| Compound | Method | Remark | Result |
|---|---|---|---|
| amorphous B63Si20Ba17 oxide | r²SCAN+rVV10 | a learned potential made the glass | ρ 2.982 g/cm3; elastic modulus 37.3 GPa; average cation CN 4.22; mean bond distance 1.914 angstrom; E_form -2.79 eV atom⁻¹ |
| non-crystalline Si–O (91 at.% Si and 9 at.% O, 2.335 g/cm3) | r²SCAN+rVV10 | a learned potential made the glass | elastic modulus 111 GPa; mean coordination number ⟨r⟩ 3.81; mean bond distance 2.290 angstrom; E_form -0.120 eV atom⁻¹; pressure (−Tr(σ)/3) 0.21 GPa |
| non-crystalline Ge–Sb–Se (15 at.% Ge, 10 at.% Sb and 75 at.% Se) | DFT (r2SCAN) | a learned potential made the glass | dielectric constant κ (static) 12.1 |
| amorphous Ge45Sb8Se28Te19 | r²SCAN+rVV10 | a learned potential made the glass | ρ 5.173 g/cm3; elastic modulus 29.6 GPa; mean coordination number ⟨r⟩ 3.01; mean bond distance 2.588 angstrom; E_form -0.0326 eV atom⁻¹ |